bare GaSb(110), etch step NF3(g) → F (on 1 Ga) + NF2 (on 1 Sb) (NF3 breaking its N-F bond), 1.58 nm² cell
functional: r²SCAN+rVV10
remark: not checked against measurements
intrinsic activation barrier (referenced to the adsorbed reactants): 0.07 eV
transition-state energy minus the sum of the isolated reactant energies: -0.12 eV
energy barrier for the reverse reaction: 2.01 eV
ΔE‡_overall (maximum of E$_j$ − E$_i$ with state j after state i): 0.07 eV

monoclinic hafnium(IV) oxide, (C$_{O}$–Lu$_{Hf}$) defect complex, charge +3, on the O site with 3 Hf at 2.04 to 2.14 Å, atom: O with 3 Hf at 2.13 to 2.25 Å and 1 Lu at 2.21 Å, 2.2 Å from the defect
functional: r²SCAN
ground-state Bader charge of O: -1.36 e
Bader charge difference Δq of O (defective minus pristine crystal): 0.00 e

Ru(0001), with a quarter layer of O in hcp hollows (2×2), gain peak (mostly the antisymmetric deformation of CH3 bonded to Si) in the infrared difference spectrum (after less before, reacting groups only, field normal to the surface, 20 cm-1 line width) of the step SiMe3(NMe2) → SiMe3* + NMe2*, 1.0 nm² cell
functional: r²SCAN+rVV10
remark: such values missed their lab check in r2SCAN+rVV10; the product may have lower forms
harmonic vibrational wavenumber ν̃: 1443 cm-1

HfSiO4 (space group I41/amd), La on Hf's site next to interstitial H, charge -1, spin 1/2, about C1 symmetry, nucleus: O with 1 Si at 1.64 Å and 2 Hf at 2.12 to 2.20 Å, 2.14 Å from the atom with the most spin
functional: r²SCAN on HSE06 geometries
remark: this charge is never the stable one; in a test radical the isotropic part was over 25% off the all-electron value
a$_{iso}$(¹⁷O): -28.0 MHz
¹⁷O dipolar hyperfine coupling T (A∥ = a$_{iso}$ + 2T): -8.37 MHz

Cu$_3$Pd (100) (space group Pm$\bar{3}$m), L12 structure, 18.4 Å slab, relaxed in the 1×1 cell, cut between atomic planes 1.84 Å apart, with Cu outermost on one side and Cu and Pd on the other
functional: r²SCAN
workfunction (on the side cut with Cu outermost): 4.59 eV
workfunction (on the side cut with Cu and Pd outermost): 4.89 eV

single Zn atom adsorbed on Ir(111)
functional: transition-state theory on PBEsol with r²SCAN+rVV10's prefactor
remark: the same calculation in r2SCAN+rVV10 missed its lab check on barriers; only a scale, as the barrier is under 3 kT
single-path hopping rate in the most favorable direction at 400 °C: 2e+11 s⁻¹

the reaction MoF6* + BH2* → MoF5* + BH2F* on Mo(111)
functional: r²SCAN+rVV10//rev-vdW-DF2
remark: the same calculation in rev-vdW-DF2 missed its lab check; the path may rise further; only an estimate, as no saddle converged; the top lies below the separated reactants or products
E$_{act}$ vs. separately adsorbed reactants: -0.05 eV

germanium, (V$_{Ge}$–H$_{i}$) defect complex, at the measured lattice, charge -2, spin 1/2, about Cs symmetry, nucleus: Ge with 4 Ge at 2.46 to 2.52 Å, 4.47 Å from the atom with the most spin, mean of 2 alike
functional: DD-PBE0 on HSE06 geometries
remark: probably depends on the cell's size; sensitive to the k-mesh
∫(ρ↑ − ρ↓) dV over the atom's Voronoi cell: 0.013 electrons

Si(100)-(2×1):Cl with one Cl per dimer atom, etch step Cl2(g) → Cl (held as an anion, near the surface but with no covalent bond to it) + Cl (on the site's own Si and its neighbour Si), with the surface's Si-Si (the named bond) parted (the first reaction of Cl2 near the Si-Si dimer bond of (*Si)2(*SiCl)SiCl; biaxially strained by -2%), computational cell spanning 1.14 nm² in the surface plane
functional: RPBE//r²SCAN+rVV10
remark: r2SCAN+rVV10 missed its lab check on barriers; another bond may react more easily
intrinsic activation barrier (referenced to the adsorbed reactants): 1.29 eV
transition-state energy minus the sum of the isolated reactant energies: 1.41 eV
energy barrier for the reverse reaction: 0.38 eV
ΔE‡_overall (maximum of E$_j$ − E$_i$ with state j after state i): 1.41 eV

(benzene)(1,3-cyclohexadiene)ruthenium adsorbed on bare β-Mo2N(001), not dissociated, surface concentration 0.69E14 cm-2
functional: vdW-DF2
remark: partly dissociated, with a bond stretched by over 18%; the surface is metastable, as it has a lower form
shortest Ru-Mo bond length between adsorbate and surface: 2.49 Å

tin replacing one titanium atom 4.2 Å below the silicon-terminated (021) face of C49-TiSi$_2$, axes a < c < b
functional: BEEF-vdW on rescaled rev-vdW-DF2 geometries
remark: the same calculation in rev-vdW-DF2 missed its lab check on pure metals; the real surface would probably be partly covered by its own adatoms
substitution energy referenced to solid α-Sn and solid Ti: 5.80 eV

C solute at the CSL-matched Cu(111)‖W(110) interface, solute coverage 1 atom per 1.11 nm², 10:8 coincidence cell, 5.3° rotation, W strained -0.3% and -2.3%
functional: r²SCAN
remark: not checked against measurements; an idealized interface, with no sites tried inside the W; the conductor would break within itself first
free-surface segregation energy (interstitial, bulk Cu reference, solute on the Cu fracture face, negative = binding): -0.31 eV

amorphous In-Zn oxide (In:Zn = 1:3), Zn atom (bonded to 4 O; 3.58 Å from the defect) at an O vacancy with one H 2.2 Å away (charge -1; as H on metal; the missing O was bonded to 1 In and 3 Zn; the metals nearest to the vacant site are Zn at 1.6 Å, In at 1.9 Å, Zn at 2.1 Å, Zn at 2.2 Å and Zn at 3.2 Å)
functional: HSE06 on r²SCAN geometries
remark: such values missed their lab check; a learned potential made the glass; the structure isn't a minimum in HSE06; it may ionize in a larger cell; metals trap two of the electrons, and in HSE06 such forms are almost never as stable as charge +1
⁶⁷Zn quadrupole coupling constant (C_Q): 17.8 MHz

reaction of SiF$_3$(NHCH$_3$) with H$_2$O in water to give CH$_3$(NH$_2$) and SiF$_3$(OH), un-ionized molecules at 1 M in pure water, without explicit solvation
functional: r²SCAN-D4/SMD//B3LYP-D4
remark: checked against only a few measurements
Δ$_r$G(25 °C): -42.1 kJ/mol

amorphous In-Ga-Zn oxide (In:Ga:Zn = 3:2:1), Ga atom (bonded to 5 O; 2.56 Å from the defect) at interstitial H (charge -1; as a hydroxyl; nearest metals Ga at 2.6 Å, In at 2.7 Å, In at 2.8 Å, In at 3.0 Å and In at 3.4 Å)
functional: LAK on r²SCAN geometries
remark: such values missed their lab check; a learned potential made the glass; it may ionize in a larger cell; metals trap two of the electrons, and in HSE06 such forms are almost never as stable as charge +1
⁷¹Ga quadrupolar coupling constant C_Q: -27.4 MHz

(Si, C)-codoped Al$_{0.75}$Sc$_{0.25}$N in the layered hexagonal structure (buckling fixed at zero, 8.33% cation and 8.33% anion substitution, respectively), fully relaxed Al$_{32}$Sc$_{12}$Si$_4$C$_4$N$_{44}$ supercell, one special quasi-random structure
functional: r²SCAN+rVV10
V/N$_{cation}$: 21.25 Å3
ratio of lattice constants c/a: 1.272